Simulation summary

Q: What does GGA-PBEsol give for ScHgO2 (R-3m)?
A: The shear modulus is 37 GPa and the Young's modulus is 101 GPa.

Task: estimate the GGA-PBEsol result for VTi2C3 (P63/mmc).
Answer: shear modulus 160 GPa and Young's modulus 404 GPa